Computed values

With CHGNet 0.3.0 (machine-learned potential), we obtain for Ga4AlP5 [I-4m2] (at 1.5 GPa) an atomic volume of 20.5 Å³ per atom.
Calculations on ScHfZr2N4 [P2/m] with DFT (PBEsol) yield an atomic volume of 11.5 Å³ per atom.
With BEEF-vdW, we obtain for KMnBiCl6 [P312] (spins alternating (10-10) planes) a magnetization M of 0.00 Bohr magnetons per atom.
Calculations on MgAl₂S₄ [R3̄m, #166] with r2SCAN+rVV10 yield an E_f of -1.43 eV per atom.
With r2SCAN meta-GGA, we obtain for TaPtS₄ [P2/m, #10] a density of electronic states g(E) within roughly 0.2 eV on either side of the Fermi level of 0.529 states/eV per atom.
With rVV10, we obtain for C₁₆H₂₀S₂ [P1̄, #2] (under 1 GPa) (remark: without LO-TO splitting) a highest Γ-point phonon frequency of 3134 cm⁻¹.
With optB88-vdW, we obtain for AgAuZnSiS₄ [I4̄, #82] a hole effective mass mh* harmonically averaged over directions of 0.979 m_e.
Calculations on VMoCr₂C₂ [Pm, #6] with r2SCAN meta-GGA yield an E_f of -0.18 eV per atom.
With r2SCAN meta-GGA, we obtain for Ca₂ZnGe [Fm3̄m, #225] a polycrystalline shear modulus in the Voigt-Reuss-Hill approximation of 34.04 GPa, an isotropic Young's modulus in the Voigt–Reuss–Hill (VRH) scheme of 80.95 GPa, a C11 of 81.05 GPa, a C12 of 24.56 GPa, a C44 of 38.56 GPa and a Voigt-Reuss-Hill Poisson ratio ν_VRH of 0.189.
With r2SCAN meta-GGA, we obtain for TaAs [P6̄2m, #189] a volumetric mass density of 10.65 g/cm^3, an average nearest-neighbor distance of 2.523 Å, a cell parameter a of 6.472 Å, a c lattice constant of 3.299 Å and an average distance from the As site to its 5 nearest neighbors of 2.580 Å.
With DFT (PBEsol), we obtain for Cd₂Zn₃STe₄ [R3m, #160] an E_f of -0.39 eV per atom.
Calculations on CuAg₃Mo₂Te₈ [F222, #22] ((010) in-plane biaxial strain of -1%) with r2SCAN+rVV10 yield an E_strained − E_unstrained of 1.356 meV/atom and an avg. in-plane stress (+ = tension) of -0.674 GPa.
Calculations on ZnH12TeO9 [R3] with DD-RSH-CAM yield a computed E_gap of 7.46 eV.
With MGGAC, we obtain for MnV₂S₂Se₂ [C2/m, #12] (magnetic ordering: UUD) a computed E_gap of 0.00 eV.
Calculations on Ni₃Pt₄Cu [P4/mmm, #123] (+2% [001] uniaxial strain) with HSE06 hybrid DFT yield a density of electronic states g(E) within roughly 0.2 eV on either side of the Fermi level of 0.342 states/eV per atom, a spin polarisation of the electronic states near the Fermi level of -29.36 % and a maximum local spin moment of 1.325 μ_B.
With DFT-LDA, we obtain for Pd₅ZnBi [P4/mmm, #123] ((001) in-plane biaxial strain of +1%) (remark: doubtful) a density of electronic states g(E) within roughly 0.2 eV on either side of the Fermi level of 0.580 states/eV per atom.